| Compound | Functional | Remark | C-H bond length in the transition state (breaking bond) [Å] | Transition-state H–O distance for the bond being formed [Å] | Magnitude of the TS imaginary frequency with the slab atoms held fixed [cm^-1] | Transition-state net Bader charge of the adsorbate [e] | ZPE correction to Ea,fwd [eV] |
|---|---|---|---|---|---|---|---|
| cyclo[CH(O)CHCH2CH2CHCH]_ad + O_ad → cyclo[CH(O)CHCH2CHCHCH]_ad + OH_ad on the (111) surface of Ir | rev-vdW-DF2 | a lower path, on which other bonds change too, may exist | 1.35 | 1.23 | 1179 | -1.03 | -0.14 |